| formula | space group | system | method | result |
|---|---|---|---|---|
| orthorhombic Hf3Pd4P3 | Pnma, No. 62 | (001) face, Pd-terminated, with Pd2P beneath | r2SCAN meta-GGA | Δz of surface Pd (positive away from the slab center) -0.24 Å |
| NaInS2 | R-3m | (10-11) surface, ending in half a plane of Na over S | r2SCAN meta-GGA | Δz of surface Na (positive away from the slab center) -0.15 Å |
| orthorhombic Y2Si2O7 | Pnma, No. 62 | (210) face, O-terminated, with O and O beneath | r2SCAN meta-GGA | Δz of surface O (positive away from the slab center) -0.14 Å |
| tetragonal Bi2O2S | I4/mmm, No. 139 | (103) face, O-terminated, with Bi beneath | r2SCAN meta-GGA | Δz of surface O (positive away from the slab center) 0.09 Å |
| monoclinic CsNH2SO3 | P21/c, No. 14 | (10-2) face, terminated by half a layer of H, with N, half a layer of H and O beneath | r2SCAN meta-GGA | Δz of surface H (positive away from the slab center) -0.01 Å |
| NiAs-type CoS | - | (11-20) face, CoS-terminated, with CoS beneath | r2SCAN meta-GGA | Δz of surface S (positive away from the slab center) 0.24 Å |
| LiBiF6 | R-3 | (01-12) surface, ending in half a plane of F over 2 F and LiBi | r2SCAN meta-GGA | Δz of surface F (positive away from the slab center) 0.07 Å |
| rhombohedral Ti3Bi2 | R-3m, No. 166 | (01-12) face, Bi-terminated, with Ti beneath | r2SCAN meta-GGA | Δz of surface Bi (positive away from the slab center) 0.08 Å |
| orthorhombic LaZn2Al | Cmcm, No. 63 | (110) face, La-terminated, with Al beneath | r2SCAN meta-GGA | Δz of surface La (positive away from the slab center) -0.09 Å |
| tetragonal Mg4CuGa | I422, No. 97 | (100) face, terminated by 2 Mg, with CuGa beneath | r2SCAN meta-GGA | Δz of surface Mg (positive away from the slab center) -0.17 Å |
| BaAg2Sn2 | I4/mmm | (103) surface, ending in Ag over Sn | r2SCAN meta-GGA | Δz of surface Ag (positive away from the slab center) -0.56 Å |
| monoclinic Rh7Bi4S4 | C2/m, No. 12 | (20-1) face, terminated by half a layer of Rh, with Bi beneath | r2SCAN meta-GGA | Δz of surface Rh (positive away from the slab center) -0.40 Å |